DFT results

Calculations on ordered PbSe₀.₅Te₀.₅ in #31 with rev-vdW-DF2 (remark: doubtful) yield an average electron effective mass of 0.14 mₑ.
With r2SCAN+rVV10, we obtain for Li2CdTe2 in P21/m (remark: doubtful: the result may have an error that comes from the set-up or the analysis) an average electron effective mass of 0.34 mₑ.
Calculations on C₅H₅NTe₃ in #2 with HISS yield an average electron effective mass of 1.33 mₑ.
With DFT-PBEsol, we obtain for Sr2NH in Fd-3m an average electron effective mass of 0.62 mₑ.
With DFT-HSE06, we obtain for ordered Al₀.₆₂₅Ga₀.₃₇₅N in #21 (uniaxial [100] strain of +1.5%) an average electron effective mass of 0.33 mₑ.
With DFT-r2SCAN, we obtain for In3GaP4 in Amm2 (+2.25% biaxial strain in the (001) plane) an average electron effective mass of 0.08 mₑ.
Calculations on KAuCdS₂ in #13 with vdW-DF yield an average electron effective mass of 0.45 mₑ.
With mBJ, we obtain for Rb₂LaInO₄ in #10 an average electron effective mass of 0.46 mₑ.
Calculations on Mg₃Al₂P₄ in #15 (6 GPa) with DFT-PBEsol yield an average electron effective mass of 0.36 mₑ.
Calculations on C₄H₇N₃Te₂ in #14 with r2SCAN+rVV10 (remark: doubtful: the cells may differ in a second way, such as a distortion that only some of them made, so their differences needn't come from the stated change) yield an average electron effective mass of 0.34 mₑ.
Calculations on CdMg₇S₆Se₂ in #156 with AK13 yield an average electron effective mass of 0.63 mₑ.
With DFT-HSE06, we obtain for Rb2MgBr2Cl2 in I4/mmm an average electron effective mass of 0.37 mₑ.
Calculations on Mo3SSe5 in Cm (-1.5% biaxial strain in the (001) plane) with rev-vdW-DF2 (remark: doubtful) yield an average electron effective mass of 0.58 mₑ.
With rev-vdW-DF2, we obtain for PS₃F in #7 (+1.2% (100) biaxial strain) an average electron effective mass of 1.34 mₑ.
With r2SCAN+D3(BJ), we obtain for C8H12O4 in P-1 (remark: doubtful) an average electron effective mass of 4.47 mₑ.
With AK13, we obtain for K₅AgO₂Po in #123 an average electron effective mass of 1.11 mₑ.
Calculations on K₂SI₃Br₃ in #42 (+1.6% (001) biaxial strain) with r2SCAN+D3(BJ) yield an average electron effective mass of 0.32 mₑ.
Calculations on Cs2Ca2PAs in P4mm with DFT-PBEsol yield an average electron effective mass of 0.51 mₑ.
With rVV10, we obtain for C₁₂F₈N₄S₂ in #12 (1.5 GPa) (remark: doubtful: the gap is so narrow that the bands may be inverted) an average electron effective mass of 1.57 mₑ.
With GFN1-xTB (tight binding), we obtain for willemite-II Si3N4 in I-43d (+1.5% biaxial strain in the (001) plane, other dimensions held) an average electron effective mass of 0.77 mₑ. When Si3N4 (amorphous) is measured, the electron mass is 0.5 m_e (film, approximate value).
With r2SCAN+D3(BJ), we obtain for C₂N₂Te₃ in #62 an average electron effective mass of 0.64 mₑ.
Calculations on CsNa₂OCl in #127 with DFT-PBEsol yield an average electron effective mass of 0.35 mₑ.
Calculations on barium chromate in #88 (uniaxial [100] strain of -1%) with DFT-r2SCAN yield an average electron effective mass of 3.30 mₑ.
Calculations on KLaSn₂O₆ in #123 (uniaxial [100] strain of +2.4%, laterally clamped) with SCAN yield an average electron effective mass of 0.22 mₑ.